Simulation summary

DFT-r2SCAN gives tantalum borate [I4$_1$/amd] a conduction-band effective mass of 4.70 m_0.
DFT-HSE06 gives Ca1 F6 Re1 [R$\bar{3}$] a calculated direct gap E$_g$^dir of 4.25 eV.
DFT-r2SCAN gives La1 Rh1 [Cmcm] a shear modulus μ of 19.4 GPa, a Young's modulus of 53.7 GPa, a Poisson ratio of 0.39, a density ρ of 8.50 g/cm3, a bulk modulus −V(∂P/∂V) of 77.9 GPa and an elastic anisotropy (universal index) of 0.85.
DFT-r2SCAN predicts that Sc11Nb3O24 [P1] has a m* of holes at 13° from the a-axis of 1.8 m_0, a hole effective mass at 35° from the normal to the ab plane of 6.9 m_0 and an effective hole mass at 19 degrees from the direction perpendicular to the a–c plane of 10 m_0.
DFT-r2SCAN predicts that Al1 Nb1 Ni6 [P$\bar{6}$m2] has a principal component of the electric field gradient at the niobium site of -2.91 ×10²¹ V/m², a η of the EFG at Nb of 0.00, a magnitude of the Nb quadrupole coupling constant of 22.5 MHz, a highest Nb NQR frequency of 3.76 MHz, a principal component of the electric field gradient at the aluminum site of -0.13 ×10²¹ V/m² and a η of the EFG at Al of 0.00.
DFT-r2SCAN predicts that As6 Ca5 Si2 [Pbam] has a heat of formation of -1.05 eV per atom.
r2SCAN+U+rVV10 predicts that Br4 Co1 K2 [P2$_1$/m] has a mean local plus induced spin moment per Co atom of 3 μ_B.
DFT-r2SCAN predicts that Ag1 Mg4 Pd2 [R$\bar{3}$m] has a bulk elastic modulus of 73 GPa.
DFT-r2SCAN predicts that Ir1 Rh1 Ru1 Ta1 [Pmmm] has a bulk elastic modulus of 313 GPa.
r2SCAN+rVV10 predicts that Cl6 Na1 Np1 [C2/m] has a magnetic moment of 0.25 Bohr magnetons per atom.
r2SCAN+rVV10 predicts that LaHICl [P63mc] has a V/N of 26.2 Å^3/atom.
r2SCAN+rVV10 gives Au4 Bi3 Sb1 [Pm$\bar{3}$m] a mean Au Bader volume of 24.9 Å3, a mean Bi Bader volume of 24.1 Å3 and a mean Sb Bader volume of 23.9 Å3.